Computed values

aluminum-doped ZrO2 in the polar Pca2_1 phase, Al on 6.25% of cation sites with compensating V_O on 1.56% of O sites ((111) film at -1% biaxial strain, one quasi-random Zr30Al2O63 cell) was studied in r2SCAN+rVV10 (remark: the polar phase is strongly distorted), where its average Bader charge per Al atom equals 2.59 e, its average Bader charge per Zr atom equals 2.69 e and its average Bader charge per O atom equals -1.36 e.

(Zn, Si)-codoped w-AlN with Zn on 12.5% and Si on 12.5% of cation sites (stress-free, one quasi-random Al36Zn6Si6N48 cell) was studied in r2SCAN+rVV10, where its average Bader charge per Al atom equals 2.50 e, its average Bader charge per Si atom equals 3.15 e, its average Bader charge per Zn atom equals 1.11 e and its average Bader charge per N atom equals -2.41 e.